Computed values

formula, space group, system, method, result
ordered Hg0.5Cd0.5Se0.5Te0.5, Pmm2, "under biaxial strain of -4.5% in the (010) plane, other dimensions fixed", r²SCAN, strain energy per atom 45.93 meV atom⁻¹; average of the two in-plane principal stresses (tension taken as positive) -5.417 GPa
W4S3Se4Te, Cm, +1.6% uniaxial strain along [010], PET-OMAD-S+D3(BJ) (machine-learned potential), strain energy per atom 2.821 meV atom⁻¹; uniaxial stress (tension positive) 3.073 GPa
GaAl2, P-3m1, "under biaxial strain of +2.4% in the (0001) plane, other dimensions fixed", PET-OMat-S (machine-learned potential), strain energy per atom 7.248 meV atom⁻¹; average of the two in-plane principal stresses (tension taken as positive) 2.811 GPa
Ti7NbN8, C2/m, +1% strain applied along the [100] axis, PET-OMAD-S (machine-learned potential), strain energy per atom 0.908 meV atom⁻¹; uniaxial stress (tension positive) 3.042 GPa
rock-salt LaTe, -, (110) in-plane biaxial strain of +0.75%, PET-OMat-S (machine-learned potential), strain energy per atom 0.917 meV atom⁻¹; average of the two in-plane principal stresses (tension taken as positive) 0.565 GPa
HgZnS2, P2, -2.4% uniaxial strain along [001], PET-OMAD-S (machine-learned potential), strain energy per atom 2.237 meV atom⁻¹; uniaxial stress (tension positive) -1.517 GPa
novgorodovaite (CaCH2O3Cl), -, (001) in-plane biaxial strain of -1.5%, r²SCAN, strain energy per atom 2.915 meV atom⁻¹; average of the two in-plane principal stresses (tension taken as positive) -2.389 GPa
GeSc2Se2Te2, I-4m2, +2% strain applied along the [100] axis, PBEsol, strain energy per atom 4.032 meV atom⁻¹; uniaxial stress (tension positive) 2.496 GPa